DFT results

Crystal	Symmetry	Case	Functional	Remark	Result
O1-nickel dioxide	P-3m1	Ga substituting for Ni (Ga_Ni), sublattice concentration 1/9	rVV10	-	computed largest spacing between adjacent energy levels near the Fermi level 0.448 eV; computed E_gap (HOMO-LUMO) 0.000 eV
cotunnite hafnia	-	Sr substituting for Hf (Sr_Hf), sublattice concentration 1/16	PBEsol	-	total magnetization of the cell 1.933 Bohr magnetons; largest atomic spin magnetic moment 0.319 Bohr magnetons
InGaAlP3	Pm	-	vdW-DF-cx	-	computed largest spacing between adjacent energy levels near the Fermi level 1.444 eV; computed E_gap (HOMO-LUMO) 1.444 eV
Ni4PtCo5Fe2	P-1	-	HSE06	-	computed VBM–CBM gap 0.00 eV
Pd6Ca2Sb	C2/m	(100) surface plane, slab thickness = 19.0 Å	PBEsol	-	work function 3.95 eV
MoVS3Se	P1	Nb substituting for Mo (next to 4 S and 2 Se), 1 in 4	r²SCAN+D3(BJ)	-	density of electronic states g(E) within roughly 0.4 eV on either side of the Fermi level 0.400 states/eV per atom; DOS spin polarization near EF -26.25 %; total magnetization of the cell 3.648 Bohr magnetons; largest atomic spin magnetic moment 0.934 Bohr magnetons
AuTa2	P-1	-	r²SCAN	-	lattice parameter along the a axis 3.431 Å; b-axis length 5.532 Å; c lattice constant 6.161 Å; D_calc 17.42 g/cm³; mean nearest-neighbour distance 2.790 Å; mean bond length at the Au site for 14-fold coordination 3.053 Å
PtCa2As2	-	thin film exposing the (001) face, ≈10-Å-thick layer with the outermost As substituted by Sb, indices in the ordered crystal's lattice basis	r²SCAN	-	density of electronic states g(E) within roughly 0.2 eV on either side of the Fermi level 0.402 states/eV per atom
open-framework silicon (Si24)	Cmcm	substitutional Cl (Cl_Si) (site 1 of 3), sublattice concentration 1/60	LDA	doubtful: it includes the strain energy of another functional's geometry	energy of substitution 1.59 eV
Ti3Nb2Al2C3	R-3m	neutral C interstitial, 40-atom cell, from the pure elements	rMS-RPBEl	doubtful: it includes the strain energy of another functional's geometry	E_f 1.44 eV
GeCr2VSe6	R3	-	r²SCAN	-	net spin moment 0.75 μB per atom
strontium orthogermanate	P21/c	-	HSE06	-	computed VBM–CBM gap 5.50 eV
NbMo2	I4/mmm	(110) surface, 6.7 Å film	HSE06	doubtful: it includes the strain energy of another functional's geometry	γ_surf 3.20 J/m²
Cd3Zn3S4Se2	P-4m2	neutral Se vacancy, 24-atom cell	r²SCAN	-	average outward displacement of the defect's nearest neighbors -0.299 Å; displacement d_max of the most displaced host atom 0.749 Å
HgNaCsTe2	I-4m2	(100) surface plane, slab thickness = 11.9 Å	MGGAC	-	electron affinity χ 3.37 eV
Nb2ScBa3O9	P-3m1	Ca substituting for Ba (Ca_Ba) (site 2 of 2), sublattice concentration 1/6	PET-OMat-S (machine-learned potential)	-	energy of substitution 0.53 eV
Bi4SnSc5	I4/m	(001) surface plane, slab thickness = 8.9 Å	PBEsol	-	density of electronic states g(E) within roughly 0.2 eV on either side of the Fermi level 0.481 states/eV per atom
scheelite lanthanum niobate	-	Al substituting for Nb (Al_Nb), sublattice concentration 1/8	HSE06	-	total magnetization of the cell 2 Bohr magnetons; largest atomic spin magnetic moment 0.413 Bohr magnetons
Ga2NiIr2Zr3Mg	Amm2	-	HISS	-	computed VBM–CBM gap 0.00 eV
FeAlV6N2	Amm2	-	PBEsol+DMFT	-	computed VBM–CBM gap 0.00 eV
Pb2Tl2Se3	C2/m	-	HSE06	-	heat of formation -0.50 eV atom⁻¹
RuLiF6	P312	neutral Xe in an interstitial position (Xe_i), 24 atoms per supercell, pure elements as reference	HSE06	doubtful: it includes the strain energy of another functional's geometry	E_f 5.74 eV
PdRh3Y4	P4/mmm	neutral Rh-on-Pd antisite (Rh_Pd), calculated in a cell of 32 atoms	rev-vdW-DF2	-	density of electronic states g(E) within roughly 0.4 eV on either side of the Fermi level 0.521 states/eV per atom
In2CuMn	P4/mmm	-	HISS	doubtful: it relaxed to a cell whose proportions differ from the given one's by over 8%	density of electronic states g(E) within roughly 0.4 eV on either side of the Fermi level 0.325 states/eV per atom; DOS spin polarization near EF -20.22 %; G_VRH 14.44 GPa; E_VRH 40.21 GPa; C11 109.6 GPa; C12 48.87 GPa